Simulation summary

With PET-OMAD-S (machine-learned potential), we obtain for Cu2SiSeS2 (space group #9) a B0 of 84 GPa.

Calculations on C5H5ClIAs (space group #11) with r2SCAN+D3(BJ) yield a length of lattice vector a of 7.452 Å, a b-axis length of 6.590 Å, a lattice parameter c of 8.883 Å, a density ρ of 2.316 g/cm3, a mean distance to the closest neighbouring atom of 1.300 Å and a conventional-cell β of 96.32 °.

Calculations on HgAuCsO2 (space group #67) with DFT-r2SCAN yield an E_form of -0.7 eV per atom.

With r2SCAN-L, we obtain for Ag3Pt (space group #221) (+1.2% shear strain between [001] and [110]) an electronic DOS in a window of about ±0.2 eV centered on the Fermi energy of 0.261 states/eV per atom, a Fermi velocity averaged over the Fermi surface of 9.189 10⁵ m/s, a strain energy of 0.321 meV atom⁻¹ and a shear stress σs of 0.567 GPa.

Calculations on AgCo2S4 (space group #227) with LAK yield a theoretical bandgap energy of 0.0 eV.

With DFT-HSE06, we obtain for Ag2NiAl4 (space group R-3m) an E_form of -0.1 eV per atom.

Calculations on Hf2RhCu3Al2 (space group P3m1) with HISS yield an electronic DOS in a window of about ±0.2 eV centered on the Fermi energy of 0.380 states/eV per atom.

With r2SCAN+D3(BJ), we obtain for FeTeCl7 (space group P1) (remark: doubtful) a harmonic average of the effective mass of holes over crystal directions of 2.872 mₑ.

With DFT-PBEsol, we obtain for In2B2Al3As7 (space group #160) (-3% biaxial strain in the (0001) plane) a reflectance R at λ = 589 nm of 36.66 %, a refractive index at 589 nm of 3.971, an extinction coefficient k at 589 nm of 0.606, a refractive index at 193 nm of 1.231 and an extinction coefficient k at 193 nm of 2.664.

With DFT-PBEsol, we obtain for C4H7I2NTe2 (space group #9) (+3.6% uniaxial strain along [001]) (remark: doubtful) an average electron effective mass of 2.00 mₑ.

With r2SCAN+SOC, we obtain for SnZn2Ba2 (space group #15) (remark: doubtful: it includes the strain energy of another functional's geometry) an E_form of -0.4 eV per atom.

Calculations on NiMnF6 (space group #148) with vdW-DF2 yield a mean atomic volume of 12 Å³ per atom.

Calculations on InNi2Cu2Sc (space group #115) with PET-OMat-S (machine-learned potential) yield a mean atomic volume of 14 Å³ per atom.

Calculations on InSrBa2O (space group #123) with DFT (LDA) yield a B0 of 44 GPa.

Calculations on PbSiCl6 (space group #225) with DFT-HSE06 yield a theoretical bandgap energy of 3.0 eV.

Calculations on HgSnPb3Se5 (space group #160) with DFT (LDA) yield a mean atomic volume of 26 Å³ per atom.

With optB88-vdW, we obtain for CsHg (space group Pm-3m) an electronic DOS in a window of about ±0.2 eV centered on the Fermi energy of 1.222 states/eV per atom and a Fermi velocity averaged over the Fermi surface of 4.555 10⁵ m/s.

With DFT-PBEsol, we obtain for LaIrCoO6 (space group P312) (at 4 GPa) (remark: doubtful) an electronic DOS in a window of about ±0.2 eV centered on the Fermi energy of 0.456 states/eV per atom.

With HSE03, we obtain for FePd2Ni (space group #123) (+2% biaxial strain in the (001) plane) an electronic DOS in a window of about ±0.2 eV centered on the Fermi energy of 0.526 states/eV per atom, a spin polarization near the Fermi level of -60.58 % and a maximum site-projected spin moment of 3.692 μB.

With HSE06+D3(BJ), we obtain for MoNbSe4 (space group #164) (+0.75% uniaxial strain along [11-20]) a theoretical bandgap energy of 0.0 eV.

Calculations on Hg3Cd3SSe5 (space group #8) with GW (G₀W₀@r2SCAN) yield a theoretical bandgap energy of 0.4 eV.

Calculations on Bi2YLi3 (space group #164) with DFT-PBEsol yield a theoretical bandgap energy of 0.0 eV.

With MACE-MPA-0 (machine-learned potential), we obtain for MoScCa2O6 (space group #12) a B0 of 148 GPa.

With r2SCAN+D3(BJ), we obtain for ordered In0.75Ga0.25Se (space group #156) (-2.4% uniaxial strain along [11-20], other dimensions held) an average electron effective mass of 0.13 mₑ.